Calculated properties

* wurtzite Al0.67Sc0.33N with Zn on 4.17% of the cation sites and Si on 4.17% of the cation sites, stress-free, one quasi-random Al28Sc16Si2Zn2N48 cell, single domain: r2SCAN+rVV10 (remark: not checked against measurements) elastic constant C11 306 GPa, elastic constant C12 148 GPa, elastic constant C13 134 GPa, elastic constant C33 209 GPa, elastic constant C44 97 GPa
* bare a-Al₂O₃ surface, surface O atom (bonded to 2 Al, and to Al of the adsorbate; 0.1 Å above the adsorbate-free surface's top heavy atom; one of 2 alike) beside reacted AlMe2Cl (split into C2H6Al (on Al and O) and Cl (on Al)), adsorbed at a surface density of 0.90 × 10¹⁴ per cm²: r2SCAN on r2SCAN+rVV10 geometries (remark: one small patch, and a learned potential made the glass; other products may be lower) Bader charge of O (ground state) -1.67 e, Bader charge of O (with the core hole, counting its charge) -0.94 e, range of the initial-state O 1s shifts over the like atoms (highest less lowest) 0.11 eV